HfFeAl5 [P4/mmm] by HSEsol → DOS near EF (about ±0.4 eV) 0.289 states/eV per atom
ScCu4Sn [F-43m], Li substituting for Cu, 1 in 16 by GAM → DOS near EF (about ±0.4 eV) 0.544 states/eV per atom
AgMg2Ca3 [P4/mmm, no. 123], substitutional indium impurity at the magnesium site, site fraction 1/8 by HSE → DOS near EF (about ±0.4 eV) 0.615 states/eV per atom
TiNbGe [P4/nmm] by HSE → DOS near EF (about ±0.4 eV) 0.494 states/eV per atom
Tl2TcF6 [P-3m1], Cd substituting for Tl, 1 in 6 by r²SCAN (remark: doubtful: the average over energy may be far from the value at the Fermi level itself, and can even change the other way) → DOS near EF (about ±0.4 eV) 0.913 states/eV per atom
In12La3Mg [P4/mmm, no. 123], neutral antisite magnesium on the indium sublattice (site 2 of 5), 32 atoms/cell by GGA-PBEsol → DOS near EF (about ±0.4 eV) 0.467 states/eV per atom
AlZn4Cu4 [I4/mmm, no. 139] by r²SCAN → DOS near EF (about ±0.4 eV) 0.232 states/eV per atom
Ga12PdY4 [Im-3m, no. 229], neutral antisite gallium on the yttrium sublattice, 34 atoms/cell by r²SCAN → DOS near EF (about ±0.4 eV) 0.292 states/eV per atom
PdPtZr6 [Pm-3, no. 200], substitutional sodium impurity at the zirconium site, site fraction 1/24 by r²SCAN → DOS near EF (about ±0.4 eV) 1.065 states/eV per atom
AuPt2Mg3 [P4/mmm, no. 123], neutral vacancy on the gold sublattice, 54 atoms/cell by GGA-PBEsol (remark: doubtful) → DOS near EF (about ±0.4 eV) 0.257 states/eV per atom
PdPtCo2Si2 [P4mm, no. 99], substitutional iron impurity at the cobalt site, 25% Fe-doped by OFR2 → DOS near EF (about ±0.4 eV) 0.580 states/eV per atom, spin polarisation near the Fermi level -49.36 %, total magnetization of the cell 3.72 μ_B, largest single-site spin moment (m_max) 2.400 μ_B
NiIrY2 [P4/mmm, no. 123], substitutional silver impurity at the nickel site, site fraction 1/8 by HSE → DOS near EF (about ±0.4 eV) 0.420 states/eV per atom
β-W by SCAN → DOS near EF (about ±0.4 eV) 0.353 states/eV per atom
MgYbGe [Pnma, no. 62], neutral vacancy on the ytterbium sublattice, 24 atoms/cell by HSE → DOS near EF (about ±0.4 eV) 0.408 states/eV per atom
Al3PtY3Ge2 [P-62m, no. 189], neutral platinum self-interstitial, 27 atoms/cell by HSE → DOS near EF (about ±0.4 eV) 0.307 states/eV per atom
VTa7C8 [P-1, no. 2], substitutional boron impurity at the carbon site (site 4 of 4), site fraction 1/16 by HISS (remark: doubtful: the cell isn't fully relaxed) → DOS near EF (about ±0.4 eV) 0.258 states/eV per atom